Calculated properties

AlCFeSc2 (space group P4/mmm, no. 123) by PBEsol+DMFT → maximum dynamically screened moment of a d shell in the paramagnetic state 0.404 Bohr magnetons, largest instantaneous d-electron local moment 1.824 Bohr magnetons, quasiparticle mass renormalisation 1.365
SrCrO2 (space group P4/mmm) by vdW-DF2 → magnetic moment 0.00 Bohr magnetons per atom
O8Pb2V3 (space group C2/m, no. 12) by DFT (r2SCAN) → avg. NN distance at the V site (6 neighbors) 1.948 Å
InNi3Pd3Sn (space group Pm, no. 6), (010) biaxial strain, ε∥ = +2%, ε⊥ = 0 by MACE-MPA-0 (machine-learned potential) → energy difference ΔE with respect to the unstrained lattice 10.09 meV per atom, average in-plane normal stress (+ tensile, − compressive) 5.119 GPa